Calculated properties

Task: estimate the OFR2 result for the neutral point defect Vac_Cu in Ni2CuIn in I-4m2, tetragonal (32-atom cell, from the pure elements) (remark: doubtful: it includes the strain energy of another functional's geometry).
Answer: ΔEf 0.62 eV

Task: estimate the PBEsol result for Zr3Rh2PdAl3 in P-62m, hexagonal.
Answer: N(E) within ~0.4 eV of EF 0.511 states/eV per atom, G_VRH 49.17 GPa, Young's modulus (Voigt–Reuss–Hill average) 133.4 GPa, elastic constant C11 234.1 GPa, elastic constant C12 102.5 GPa and elastic constant C13 145.7 GPa

Task: estimate the optPBE-vdW result for the point defect Mo_W in Nb2WTiSi4 in Pmm2, orthorhombic (1 in 4) (remark: doubtful: it includes the strain energy of another functional's geometry).
Answer: substitution energy E_sub -0.36 eV

Q: What does HSE06 give for the (100) ordered Mg0.2Cd0.4Hg0.4Te surface in Imm2, orthorhombic (9.2 Å film)?
A: The γ_surf is 0.20 J m-2.

Task: estimate the r2SCAN result for the neutral point defect Ni_Nb (site 2 of 2) in Nb3Ni5Sb5 in C2, monoclinic (26-atom cell).
Answer: average nearest-neighbor outward relaxation at the defect site -0.020 angstrom and maximum host-atom displacement 0.059 angstrom

Task: estimate the r²SCAN+rVV10+SOC result for the (110) Hf2RuRh surface in Fm-3m, cubic (9.1 Å film).
Answer: N(E) within ~0.2 eV of EF 0.501 states/eV per atom

Q: What does PBEsol give for CuAsTe3 in Cmc21, orthorhombic?
A: The cell volume per atom is 27.3 Å³/atom.

Q: What does PBEsol0 give for Na substituting for Ag in chalcopyrite AgInSe2 in I-42d (1 in 8)?
A: The calculated width of the largest electronic gap close to EF is 1.636 eV and the calculated occupied-unoccupied gap is 1.636 eV.
Experimentally, undoped AgInSe2 (chalcopyrite, I-42d) has a band gap of 1.24 eV.

Task: estimate the HSE06 result for the neutral point defect Vac_O (next to 1 Mn and 2 Pt) in a sheet of MnPt3O8 (36-atom cell, from the pure elements) (remark: not the ground state; doubtful: it includes the strain energy of another functional's geometry).
Answer: ΔEf 2.41 eV

Task: estimate the r²SCAN+SOC result for Au2Ag3 in Fdd2, orthorhombic.
Answer: N(E) within ~0.2 eV of EF 0.271 states/eV per atom

Task: estimate the rev-vdW-DF2 result for ordered TiTa0.75Nb0.25Te in I4mm, tetragonal.
Answer: calculated bandgap 0.00 eV

Task: estimate the r2SCAN result for a neutral Ru-on-Mo antisite in WMo2Ru5 in Fmm2 (32-atom cell, from the pure elements).
Answer: ΔEf -0.18 eV

Task: estimate the PET-OMat-S (machine-learned potential) result for LaPdNiSb2 in P4/nmm, tetragonal.
Answer: G_VRH 28.41 GPa, Young's modulus (Voigt–Reuss–Hill average) 77.46 GPa, elastic constant C11 131.4 GPa, elastic constant C12 67.88 GPa, elastic constant C13 79.80 GPa and elastic constant C33 132.2 GPa

Task: estimate the MACE-MPA-0 (machine-learned potential) result for the (100) surface of Ti2PdNi2 in P4/mbm (10.1 Å film).
Answer: γ_surf 2.04 J m-2

Q: What does N12 give for the point defect As_O in NiAs-type barium monoxide (1 in 24)?
A: The total magnetization of the cell is 1 μ_B and the maximum atom-resolved spin moment is 0.290 μ_B.

Q: What does LDA give for a 2D sheet of ordered AgBr0.5Cl1.5 in Pm, monoclinic (2 layers)?
A: The N(E) within ~0.2 eV of EF is 0.727 states/eV per atom.